Simulation summary

| Formula | Symmetry | Theory | Cell volume per atom [Å^3/atom] |
|---|---|---|---|
| Zn2STe | R3m | PBE+U | 24.4 |